Calculated properties

AuCuSn8 (C222), -1% biaxial strain in the (001) plane by DFT-PBE (remark: doubtful) => out-of-plane strain ε_⊥ for the (001) orientation 0.860 %
tetragonal C₂TaW (P4/mmm, tetragonal), +1.5% biaxial strain in the (001) plane by DFT-PBEsol => out-of-plane strain ε_⊥ for the (001) orientation -0.495 %
tetragonal Al₄Cu₃Ti₇ (P4mm, tetragonal), -2% biaxial strain in the (001) plane by DFT-PBE => out-of-plane strain ε_⊥ for the (001) orientation 2.255 %
tetragonal zirconium monosulfide (P4/nmm, tetragonal), -0.75% biaxial strain in the (001) plane by DFT (LDA) => out-of-plane strain ε_⊥ for the (001) orientation 0.463 %
tetragonal Ba₂O₆RuTi (P4/mmm, tetragonal), -3% biaxial strain in the (001) plane by DFT-PBEsol => out-of-plane strain ε_⊥ for the (001) orientation 2.198 %
tetragonal Cu₂HgSe₄Si (I4̄, tetragonal), -1.6% biaxial strain in the (001) plane by DFT-PBE (remark: doubtful) => out-of-plane strain ε_⊥ for the (001) orientation 2.042 %
tetragonal EuO₆Ta₂ (P4/mmm, tetragonal), -2.4% biaxial strain in the (001) plane by DFT-PBE => out-of-plane strain ε_⊥ for the (001) orientation 1.611 %
tetragonal CoFe₃NiPt (P4mm, tetragonal), -1% biaxial strain in the (001) plane by DFT-PBEsol => out-of-plane strain ε_⊥ for the (001) orientation 1.458 %
orthorhombic ClCuInP (I2₁2₁2₁, orthorhombic), +1% biaxial strain in the (001) plane by DFT-PBEsol (remark: doubtful) => out-of-plane strain ε_⊥ for the (001) orientation -1.514 %
tetragonal AlGaIn₂Sb₄ (P4̄m2, tetragonal), -1.2% biaxial strain in the (001) plane by DFT-PBEsol => out-of-plane strain ε_⊥ for the (001) orientation 1.231 %
tetragonal Ba₂O₉SrTi₃ (P4mm, tetragonal), +1.2% biaxial strain in the (001) plane by DFT-PBEsol => out-of-plane strain ε_⊥ for the (001) orientation -1.292 %
tetragonal AlGaN₃Sc (I4mm, tetragonal), -2% biaxial strain in the (001) plane by DFT-PBEsol => out-of-plane strain ε_⊥ for the (001) orientation 1.877 %